AlCuPt2 in P4/mmm, no. 123, Al-site Ga (Ga_Al), 1 in 8 by DFT-r2SCAN -> density of states within about 0.4 eV of the Fermi energy 0.208 states/eV per atom
ZnGeO2 in Pm, no. 6 by DFT-PBEsol (remark: doubtful) -> a-axis length 5.247 angstrom, c lattice constant 6.874 angstrom